{"compound": "thermal ALD of Ru on Ru(0001) with an Ru(hfac)2(CO)2 half-cycle followed by a HCHO half-cycle", "system": "doses: 10 Pa for 2 s then 100 Pa for 10 s, with 5 s purges, hfac: hexafluoroacetylacetonate", "method": "a mean-field microkinetic model on RPBE//rev-vdW-DF2 (worse than guessing on published processes)", "remark": "this model missed its lab check; the model has no sink for the precursor's carbon, so any that stays limits growth; no growth of Ru, with solid C favoured; that may be false, as this functional puts deposition too far uphill", "net Ru gain per ALD cycle at a substrate temperature of 100 °C [atoms/nm²]": 0.00, "net Ru gain per ALD cycle at a substrate temperature of 300 °C [atoms/nm²]": 0.00, "net Ru gain per ALD cycle at a substrate temperature of 400 °C [atoms/nm²]": 0.00}